First-principles data

amorphous 2:1:1 indium-gallium-zinc oxide, O atom (neighbours In at 2.08 Å (which has 6 O), In at 2.15 Å (4 O), In at 2.15 Å (5 O), In at 2.57 Å (5 O); 3.49 Å from the defect) at an O vacancy (charge 0; the missing O was bonded to 4 In; nearest metals In at 1.9 Å, In at 2.2 Å, In at 2.6 Å, In at 2.7 Å and Zn at 3.2 Å), broadened by 1 eV, energy scale aligned to the experimental peak of ZnO by LAK with a full core hole on r²SCAN geometries (remark: such values missed their lab check; a learned potential made the glass) -> onset of the O K-edge absorption (where the cross-section reaches 0.25 Mb) 531.21 eV, centroid of the O K-edge absorption (over 528 to 548 eV) 538.44 eV, peak energy of the O K-edge absorption (1st of 3 peaks) 533.4 eV, peak energy of the O K-edge absorption (2nd of 3 peaks) 539.5 eV, peak energy of the O K-edge absorption (3rd of 3 peaks) 545.5 eV
amorphous In-Ga-Zn oxide (In:Ga:Zn = 4:2:3), O atom (neighbours Zn at 2.02 Å (which has 5 O), In at 2.09 Å (4 O), In at 2.32 Å (5 O), In at 2.33 Å (5 O); 2.53 Å from the defect) at an O vacancy (charge +2; the missing O was bonded to 1 In, 1 Ga and 1 Zn; nearest metals Zn at 2.1 Å, Ga at 2.4 Å, In at 2.5 Å, In at 3.0 Å and Zn at 3.0 Å), 1 eV broadening, energy scale calibrated to ZnO's measured peak by r²SCAN with a full core hole (remark: such values missed their lab check; a learned potential made the glass) -> onset of the O K-edge absorption (where the cross-section reaches 0.25 Mb) 530.77 eV, centroid of the O K-edge absorption (over 528 to 548 eV) 538.16 eV, peak energy of the O K-edge absorption (1st of 4 peaks) 533.4 eV, peak energy of the O K-edge absorption (2nd of 4 peaks) 537.4 eV, peak energy of the O K-edge absorption (3rd of 4 peaks) 542.4 eV, peak energy of the O K-edge absorption (4th of 4 peaks) 546.4 eV
reduced-density amorphous InGaZnO<sub>4</sub> (ρ = 4.75 g cm⁻³), O atom (neighbours Ga at 1.88 Å (which has 4 O), Ga at 1.95 Å (4 O), Ga at 2.02 Å (4 O); 1.68 Å from the defect) at an O vacancy (charge +2; the missing O was bonded to 1 In and 2 Ga; nearest metals Ga at 1.9 Å, Ga at 2.0 Å, In at 2.4 Å, Ga at 3.3 Å and Ga at 3.5 Å), broadened by 1 eV, energy scale aligned to the experimental peak of ZnO by r²SCAN with a full core hole (remark: such values missed their lab check; a learned potential made the glass) -> onset of the O K-edge absorption (where the cross-section reaches 0.25 Mb) 532.28 eV, centroid of the O K-edge absorption (over 528 to 548 eV) 538.72 eV, peak energy of the O K-edge absorption (1st of 2 peaks) 535.0 eV, peak energy of the O K-edge absorption (2nd of 2 peaks) 542.3 eV
amorphous In-Ga-Zn oxide (In:Ga:Zn = 5:1:3), O atom (of a hydroxyl; neighbours Ga at 1.90 Å (which has 4 O), Zn at 1.99 Å (4 O); H at 0.966 Å; 0.97 Å from the defect) at interstitial H (charge +1; as a hydroxyl; nearest metals Ga at 2.4 Å, Zn at 2.5 Å, Zn at 2.6 Å, Zn at 3.1 Å and Ga at 3.2 Å), 1 eV broadening, energy scale calibrated to ZnO's measured peak by r²SCAN with a full core hole (remark: such values missed their lab check; a learned potential made the glass; includes a lasting rearrangement of the glass) -> onset of the O K-edge absorption (where the cross-section reaches 0.25 Mb) 533.63 eV, centroid of the O K-edge absorption (over 528 to 548 eV) 539.40 eV, peak energy of the O K-edge absorption (1st of 3 peaks) 536.3 eV, peak energy of the O K-edge absorption (2nd of 3 peaks) 539.6 eV, peak energy of the O K-edge absorption (3rd of 3 peaks) 545.8 eV
amorphous 3:1:2 indium-gallium-zinc oxide, O atom (neighbours Zn at 1.92 Å (which has 4 O), Zn at 1.97 Å (4 O), Zn at 2.06 Å (5 O), In at 2.14 Å (5 O)), defect-free, melt-quenched sample 3, broadened by 1 eV, energy scale aligned to the experimental peak of ZnO by r²SCAN with half a core hole (remark: such values missed their lab check; a learned potential made the glass) -> onset of the O K-edge absorption (where the cross-section reaches 0.25 Mb) 532.10 eV, centroid of the O K-edge absorption (over 528 to 548 eV) 538.97 eV, peak energy of the O K-edge absorption (1st of 3 peaks) 534.8 eV, peak energy of the O K-edge absorption (2nd of 3 peaks) 537.5 eV, peak energy of the O K-edge absorption (3rd of 3 peaks) 543.5 eV
amorphous In-Ga-Zn oxide (In:Ga:Zn = 4:1:1), O atom (of a hydroxyl; neighbours Zn at 1.99 Å (which has 5 O), Ga at 2.07 Å (5 O), In at 2.24 Å (6 O); H at 1.025 Å; 1.03 Å from the defect) at interstitial H (charge +1; as a hydroxyl; nearest metals Zn at 2.3 Å, In at 2.6 Å, Ga at 2.7 Å, In at 2.7 Å and In at 2.9 Å), 1 eV broadening, energy scale calibrated to ZnO's measured peak by r²SCAN with half a core hole (remark: such values missed their lab check; a learned potential made the glass; includes a lasting rearrangement of the glass) -> onset of the O K-edge absorption (where the cross-section reaches 0.25 Mb) 533.13 eV, centroid of the O K-edge absorption (over 528 to 548 eV) 540.50 eV, peak energy of the O K-edge absorption (1st of 3 peaks) 534.3 eV, peak energy of the O K-edge absorption (2nd of 3 peaks) 536.5 eV, peak energy of the O K-edge absorption (3rd of 3 peaks) 542.0 eV
amorphous 2:1:2 indium-gallium-zinc oxide, O atom (neighbours Ga at 1.80 Å (which has 4 O), Zn at 1.91 Å (4 O), Zn at 1.94 Å (4 O); 3.54 Å from the defect) at an O vacancy (charge +2; the missing O was bonded to 1 In and 3 Zn; nearest metals Zn at 1.8 Å, Zn at 2.7 Å, In at 3.1 Å, Zn at 3.5 Å and Ga at 3.6 Å), broadened by 1 eV, energy scale aligned to the experimental peak of ZnO by LAK with a full core hole on r²SCAN geometries (remark: such values missed their lab check; a learned potential made the glass; includes a lasting rearrangement of the glass) -> onset of the O K-edge absorption (where the cross-section reaches 0.25 Mb) 531.93 eV, centroid of the O K-edge absorption (over 528 to 548 eV) 538.59 eV, peak energy of the O K-edge absorption (1st of 3 peaks) 534.7 eV, peak energy of the O K-edge absorption (2nd of 3 peaks) 535.9 eV, peak energy of the O K-edge absorption (3rd of 3 peaks) 542.1 eV
amorphous 1:2:1 indium-gallium-zinc oxide, O atom (of a hydroxyl; neighbours Zn at 1.99 Å (which has 4 O), Zn at 2.03 Å (4 O), Zn at 2.09 Å (4 O); H at 0.967 Å; 0.97 Å from the defect) at interstitial H (charge +1; as a hydroxyl; nearest metals Zn at 2.5 Å, Zn at 2.5 Å, Zn at 2.5 Å, Ga at 3.2 Å and Ga at 3.2 Å), broadened by 1 eV, energy scale aligned to the experimental peak of ZnO by r²SCAN with a full core hole (remark: such values missed their lab check; a learned potential made the glass) -> onset of the O K-edge absorption (where the cross-section reaches 0.25 Mb) 533.68 eV, centroid of the O K-edge absorption (over 528 to 548 eV) 539.42 eV, peak energy of the O K-edge absorption (1st of 2 peaks) 536.6 eV, peak energy of the O K-edge absorption (2nd of 2 peaks) 544.0 eV